Calculated properties

## 2H-SnS2 in P-3m1
r2SCAN meta-GGA results
magnetization M: 0.00 μB per atom

## hexagonal sodium hexafluorophosphate in P6$_3$22, #182
DFT (PBEsol) results
magnetization M: 0.00 μB per atom

## tetragonal zinc germanium nitride in P$\bar{4}$m2, #115
HSE06 hybrid DFT results
magnetization M: 0.00 μB per atom

## orthorhombic HgNaAs in Pbcm, #57
r2SCAN+rVV10 results
magnetization M: 0.00 μB per atom

## tetragonal AlLiNa$_2$F$_6$ in I4$_1$/acd, #142
PBE0 results
magnetization M: 0.00 μB per atom

## RbNbBr3Cl3 in R3
r2SCAN+rVV10 results
magnetization M: 0.00 μB per atom

## LiSbSiO5 in Cc
r2SCAN meta-GGA results
magnetization M: 0.00 μB per atom

## orthorhombic ZrYGe$_2$ in Amm2, #38
DFT (PBE) results
magnetization M: 0.00 μB per atom

## rhombohedral AgRbF$_6$ in R$\bar{3}$, #148
r2SCAN meta-GGA results
magnetization M: 0.00 μB per atom

## tetragonal TbB$_2$C$_2$ in P4/mbm, #127
r2SCAN meta-GGA results
remark: 4f moments left out
magnetization M: 0.00 μB per atom

## K2Si4O9 in P63/m
r2SCAN meta-GGA results
magnetization M: 0.00 μB per atom

## monoclinic TlK$_2$AsS$_3$ in Cm, #8
r2SCAN meta-GGA results
magnetization M: 0.00 μB per atom

## elpasolite VKCs$_2$F$_6$
r2SCAN+rVV10 results
remark: the magnetic order is undecided
magnetization M: 0.20 μB per atom

## rock-salt scandium monohydride
r2SCAN meta-GGA results
magnetization M: 0.12 μB per atom

## cubic SrSb$_2$ in Fd$\bar{3}$m, #227
DFT (PBEsol) results
magnetization M: 0.00 μB per atom

## LiZn2 in Cmmm
r2SCAN meta-GGA results
magnetization M: 0.00 μB per atom

## trigonal Li$_2$B$_3$N$_3$Br$_2$ in P321, #150
r2SCAN+rVV10 results
magnetization M: 0.00 μB per atom

## SrMg4 in I4/mmm
r2SCAN meta-GGA results
magnetization M: 0.00 μB per atom

## antiperovskite Mg3AsN in Pm-3m
r2SCAN meta-GGA results
magnetization M: 0.00 μB per atom

## cubic ordered MnSe$_{0.75}$S$_{0.25}$ in Pm$\bar{3}$m, #221
r2SCAN+rVV10 results
magnetization M: 0.00 μB per atom

## orthorhombic Cd$_2$PdSr in Cmcm, #63
r2SCAN meta-GGA results
magnetization M: 0.00 μB per atom

## hexagonal sodium cyanate in P6$_3$mc, #186
r2SCAN meta-GGA results
magnetization M: 0.00 μB per atom

## tetragonal Cd$_7$Se$_6$Br$_2$ in P$\bar{4}$m2, #115
r2SCAN+D4 results
magnetization M: 0.00 μB per atom

## monoclinic beryllium titanate in Cc, #9
r2SCAN meta-GGA results
magnetization M: 0.00 μB per atom